Computed values

SrPb4Se5 in I4/m, temperature: 300 by r²SCAN+rVV10 => lattice thermal conductivity along the most conductive direction at room temperature (BTE, r2SCAN) 1.44 W m⁻¹ K⁻¹, direction-averaged phonon thermal conductivity of the isotopically pure crystal at room temperature from the Boltzmann transport equation with r2SCAN 1.27 W m⁻¹ K⁻¹, four-phonon (4ph) share of scattering among the phonons responsible for heat transport at room temperature from the Peierls–Boltzmann equation in r2SCAN 11.6 %, phonon mean free path at which the normalized cumulative κ_L reaches 0.5 (BTE with r2SCAN, T = 300 K) 20.5 nm, lattice thermal conductivity κ_a at room temperature from r2SCAN BTE calculations 1.18 W m⁻¹ K⁻¹, κ_lat,b (300 K, BTE, r2SCAN) 1.18 W m⁻¹ K⁻¹
DyBO3 in C2/c, temperature: 300 by DFT-r2SCAN => lattice thermal conductivity along the most conductive direction at room temperature (BTE, r2SCAN) 7.68 W m⁻¹ K⁻¹, direction-averaged phonon thermal conductivity of the isotopically pure crystal at room temperature from the Boltzmann transport equation with r2SCAN 6.68 W m⁻¹ K⁻¹, four-phonon (4ph) share of scattering among the phonons responsible for heat transport at room temperature from the Peierls–Boltzmann equation in r2SCAN 5.0 %, phonon mean free path at which the normalized cumulative κ_L reaches 0.5 (BTE with r2SCAN, T = 300 K) 95.3 nm, lattice thermal conductivity κ_a at room temperature from r2SCAN BTE calculations 6.22 W m⁻¹ K⁻¹, κ_lat,b (300 K, BTE, r2SCAN) 6.06 W m⁻¹ K⁻¹
Be4GeSiSe4 in R3m, temperature: 300 by DFT-r2SCAN => lattice thermal conductivity along the most conductive direction at room temperature (BTE, r2SCAN) 56.11 W m⁻¹ K⁻¹, direction-averaged phonon thermal conductivity of the isotopically pure crystal at room temperature from the Boltzmann transport equation with r2SCAN 70.69 W m⁻¹ K⁻¹, four-phonon (4ph) share of scattering among the phonons responsible for heat transport at room temperature from the Peierls–Boltzmann equation in r2SCAN 6.4 %, phonon mean free path at which the normalized cumulative κ_L reaches 0.5 (BTE with r2SCAN, T = 300 K) 115.2 nm, lattice thermal conductivity κ_a at room temperature from r2SCAN BTE calculations 56.11 W m⁻¹ K⁻¹, κ_lat,b (300 K, BTE, r2SCAN) 56.11 W m⁻¹ K⁻¹
Cu3 Ge2 Li1 O6 in R-3c, temperature: 300 by DFT-r2SCAN => lattice thermal conductivity along the most conductive direction at room temperature (BTE, r2SCAN) 14.55 W m⁻¹ K⁻¹, direction-averaged phonon thermal conductivity of the isotopically pure crystal at room temperature from the Boltzmann transport equation with r2SCAN 14.42 W m⁻¹ K⁻¹, four-phonon (4ph) share of scattering among the phonons responsible for heat transport at room temperature from the Peierls–Boltzmann equation in r2SCAN 14.0 %, phonon mean free path at which the normalized cumulative κ_L reaches 0.5 (BTE with r2SCAN, T = 300 K) 87.6 nm, lattice thermal conductivity κ_a at room temperature from r2SCAN BTE calculations 14.55 W m⁻¹ K⁻¹, κ_lat,b (300 K, BTE, r2SCAN) 14.55 W m⁻¹ K⁻¹
actinium arsenide (AcAs) in Fm-3m, temperature: 300 by DFT-r2SCAN => lattice thermal conductivity along the most conductive direction at room temperature (BTE, r2SCAN) 10.05 W m⁻¹ K⁻¹, direction-averaged phonon thermal conductivity of the isotopically pure crystal at room temperature from the Boltzmann transport equation with r2SCAN 10.05 W m⁻¹ K⁻¹, four-phonon (4ph) share of scattering among the phonons responsible for heat transport at room temperature from the Peierls–Boltzmann equation in r2SCAN 12.0 %, phonon mean free path at which the normalized cumulative κ_L reaches 0.5 (BTE with r2SCAN, T = 300 K) 48.2 nm, lattice thermal conductivity κ_a at room temperature from r2SCAN BTE calculations 10.05 W m⁻¹ K⁻¹, κ_lat,b (300 K, BTE, r2SCAN) 10.05 W m⁻¹ K⁻¹
yttrium zirconium oxide (Y4Zr3O12) in P-1, temperature: 300 by DFT-r2SCAN => lattice thermal conductivity along the most conductive direction at room temperature (BTE, r2SCAN) 7.25 W m⁻¹ K⁻¹, direction-averaged phonon thermal conductivity of the isotopically pure crystal at room temperature from the Boltzmann transport equation with r2SCAN 6.33 W m⁻¹ K⁻¹, four-phonon (4ph) share of scattering among the phonons responsible for heat transport at room temperature from the Peierls–Boltzmann equation in r2SCAN 3.6 %, phonon mean free path at which the normalized cumulative κ_L reaches 0.5 (BTE with r2SCAN, T = 300 K) 56.2 nm, lattice thermal conductivity κ_a at room temperature from r2SCAN BTE calculations 6.30 W m⁻¹ K⁻¹, κ_lat,b (300 K, BTE, r2SCAN) 7.01 W m⁻¹ K⁻¹
Al1 As2 Ga1 Ge1 Si1 in P3m1, temperature: 300 by DFT-r2SCAN => lattice thermal conductivity along the most conductive direction at room temperature (BTE, r2SCAN) 52.53 W m⁻¹ K⁻¹, direction-averaged phonon thermal conductivity of the isotopically pure crystal at room temperature from the Boltzmann transport equation with r2SCAN 50.80 W m⁻¹ K⁻¹, four-phonon (4ph) share of scattering among the phonons responsible for heat transport at room temperature from the Peierls–Boltzmann equation in r2SCAN 9.8 %, phonon mean free path at which the normalized cumulative κ_L reaches 0.5 (BTE with r2SCAN, T = 300 K) 212.2 nm, lattice thermal conductivity κ_a at room temperature from r2SCAN BTE calculations 52.53 W m⁻¹ K⁻¹, κ_lat,b (300 K, BTE, r2SCAN) 52.53 W m⁻¹ K⁻¹
AlSi8As in R3m by r²SCAN+rVV10 => lattice thermal conductivity along the most conductive direction at room temperature (BTE, r2SCAN) 70.86 W m⁻¹ K⁻¹